Simulation summary

When Ba2CuIn7 in P-4m2 is calculated with DFT (r2SCAN), the N(E_F) is 0.31 per eV per atom.
When C₁₀H₁₀F₂O₄S₂ in P1̄ is calculated with r²SCAN+rVV10, the atomic volume is 9.8 Å^3/atom.
We ran r²SCAN+rVV10 on Ba₂HfS₄ in I4/mmm and found that its elastic stiffness constant C11 is 136 GPa, its elastic stiffness constant C12 is 26.4 GPa, its elastic stiffness constant C13 is 32.2 GPa, its elastic stiffness constant C33 is 123 GPa, its elastic stiffness constant C44 is 23.8 GPa and its elastic stiffness constant C66 is 29.8 GPa.
We ran DFT (r2SCAN) on Cs₂BaNpO₅ in Immm and found that its a-axis electron effective mass is 1.8 m₀ and its electron effective mass m_e* along the b direction is 5.0 m₀.
We ran hybrid DFT (HSE06) on FeTe₂O₅Br in P2₁/c and found that its largest magnitude of the magnetisation integrated over one Fe-centred atomic sphere is 3.98 μ_B and its largest magnitude of the magnetisation integrated over one O-centred atomic sphere is 0.14 μ_B. Experiment gives it an ordered moment of 4.02 μB (single crystal, for Fe, amplitude of incommensurate modulated moment, combined 1.8 K and 5 K data, neutron diffraction).
When CaAgAsO4 in Cmcm is calculated with r²SCAN with spin–orbit coupling, the spin splitting ΔE_VB is 0.00 meV, the linear spin-splitting coefficient for holes is 0.00 eV Å, the conduction band spin-splitting energy is 0.00 meV and the conduction-band spin-splitting coefficient α is 0.00 eV Å.
We ran DFT (r2SCAN) on Rb₃IrF₈ in P6₃mc and found that its mean Bader effective charge Q_B of Rb is 0.91 e, its mean Bader effective charge Q_B of Ir is 2.44 e and its mean Bader effective charge Q_B of F is -0.65 e.
When PdTe₂Se₂ in C2/m is calculated with r²SCAN+rVV10, the shortest Te–Se distance is 2.48 angstrom and the shortest Pd–Se distance is 2.53 angstrom.
We ran DFT (r2SCAN) on La₂Ni₃CuSn₄ in P4̄m2 and found that its imaginary dielectric function ε_2 (interband only) at 0.5 eV is 52, its imaginary dielectric function ε_2 (interband only) at 0.75 eV is 28, its imaginary dielectric function ε_2 (interband only) at 1 eV is 20, its imaginary dielectric function ε_2 (interband only) at 1.25 eV is 16, its imaginary dielectric function ε_2 (interband only) at 1.5 eV is 15 and its imaginary dielectric function ε_2 (interband only) at 2 eV is 13.
We ran DFT (r2SCAN) on TlCd3O4 in Pmn21 and found that its plasma frequency is 2.45 eV, its v_F,rms is 4.10 ×10⁵ m/s, its product of electrical resistivity ρ and carrier mean free path λ is 35.1 ×10⁻¹⁶ Ω m², its lowest plasma frequency ω_p is 2.13 eV, its max. plasma freq. is 2.77 eV and its best-axis ρλ is 30.6 ×10⁻¹⁶ Ω m².
We ran DFT (r2SCAN) on Ca₃Ni₇Zn₂ in R3̄m and found that its E_form is -0.20 eV/atom.
When La3Mg in Pm-3m is calculated with DFT (r2SCAN), the main component V_zz of the EFG tensor at La is 10.3 ×10²¹ V/m², the La-site field-gradient asymmetry parameter is 0.00, the size of the La NMR quadrupolar coupling C_Q is 51.2 MHz, the highest La NQR frequency is 11.0 MHz and the main component V_zz of the EFG tensor at Mg is 0.01 ×10²¹ V/m².
We ran r²SCAN+rVV10 on KTl₂TaSe₄ in I4̄2m and found that its main component V_zz of the EFG tensor at K is -2.14 ×10²¹ V/m², its K-site field-gradient asymmetry parameter is 0.00, its size of the K NMR quadrupolar coupling C_Q is 3.11 MHz, its highest K NQR frequency is 1.56 MHz, its main component V_zz of the EFG tensor at Tl is -13.1 ×10²¹ V/m² and its Tl-site field-gradient asymmetry parameter is 0.14.
When Li₂NpMo₂O₁₀ in P1̄ is calculated with r²SCAN+U, the size of the Mo NMR quadrupolar coupling C_Q is 1.79 MHz and the highest Mo NQR frequency is 0.491 MHz.
When CaFe₃N₃ in P2₁/m is calculated with DFT (r2SCAN), the elastic stiffness constant C46 is 11.9 GPa.
When Mn2PtBr8 in C2/m is calculated with hybrid DFT (HSE06), the computed energy band gap is 2.31 eV.